First-principles data

Task: estimate the strained cells' stresses (r²SCAN+rVV10) result for AcCoC2 in P41 (temperature: 600, bands: hse06, carriers: electrons, doping: 19).
Answer: longitudinal modulus C$_L$ as entered in AMSET 240 GPa

Task: estimate the anisotropic Eliashberg theory in r²SCAN result for rhombohedral Nb$_3$BN in R$\bar{3}$, no. 148 (spin-orbit: if heavy).
Answer: anisotropic Eliashberg T$_c$ (r2SCAN, with any spin-orbit correction) 7.0 K

Q: What does r²SCAN+rVV10 give for GaAl2 in P4/nmm?
A: The mean atomic volume is 16.3 Å^3/atom.

Task: estimate the r²SCAN result for monoclinic scandium tungsten molybdenum carbide (Sc$_3$WMo$_2$C$_6$) in Cm, no. 8.
Answer: calculated E$_{gap}$ 0.00 eV

Q: What does r²SCAN+U give for rhombohedral magnesium nickel oxide (MgNiO$_2$) in R$\bar{3}$m, no. 166 (temperature: 300) (remark: without scattering by spins)?
A: The lattice thermal conductivity along the most conductive direction at 300 K (BTE, r2SCAN+U) is 27.40 W/m-K, the average κ$_L$ at 300 K without isotope scattering (r2SCAN+U, phonon BTE) is 27.42 W/m-K, the BTE-calculated LTC along the a axis at 300 K using r2SCAN+U is 27.40 W/m-K, the lattice thermal conductivity along the b axis at 300 K (BTE, r2SCAN+U) is 27.40 W/m-K and the κ$_L$ along c at 300 K (r2SCAN+U, phonon BTE) is 22.72 W/m-K.

Task: estimate the r²SCANh result for Zn4Ta2O9 in P-3c1.
Answer: total (electronic + ionic) dielectric constant 19.0

Task: estimate the r²SCANh result for Pb3Mo2O9 in R-3m.
Answer: calculated E$_{gap}$ 2.96 eV

Task: estimate the r²SCAN+rVV10 result for rhombohedral platinum telluride (PtTe) in R$\bar{3}$m, no. 166.
Answer: magnetic moment per atom 0.00 μB/atom

Q: What does r²SCAN+rVV10 give for rhombohedral bismuth nickel telluride (Bi$_4$NiTe$_3$) in R3m, no. 160?
A: The calculated E$_{gap}$ is 0.00 eV.

Q: What does strained cells' levels (r²SCAN, without spin-orbit coupling) give for monoclinic InSbO$_4$ in P2$_1$/c, no. 14 (temperature: 300, bands: hse06, carriers: electrons, doping: 19)?
A: The conduction-band deformation potential is 9.1 eV.

Task: estimate the r²SCAN result for CrZn7 in Fm-3m.
Answer: calculated E$_{gap}$ 0.00 eV

Task: estimate the r²SCAN+rVV10 result for tetragonal aluminum phosphide (AlP) in P4$_2$/mnm, no. 136.
Answer: magnetic moment per atom 0.00 μB/atom

Q: What does r²SCAN give for trigonal Cu$_7$S$_3$Cl$_4$ in P3m1, no. 156?
A: The ΔE$_f$ is -0.48 eV/atom.

Task: estimate the r²SCAN result for trigonal lanthanum copper selenide (LaCuSe$_2$) in P3m1, no. 156.
Answer: ΔE$_f$ -1.45 eV/atom

Q: What does phonons at Γ and the response to a field (r²SCAN+rVV10) give for monoclinic MgAg$_2$GeTe$_4$ in Pc, no. 7?
A: The static dielectric constant used in AMSET is 10.7 and the effective polar-optical-phonon (POP) energy is 22 meV.

Task: estimate the strained cells' stresses (r²SCAN) result for monoclinic mercury cadmium zinc antimonide (HgCd$_2$ZnSb$_4$) in Pc, no. 7.
Answer: longitudinal modulus C$_L$ as entered in AMSET 75 GPa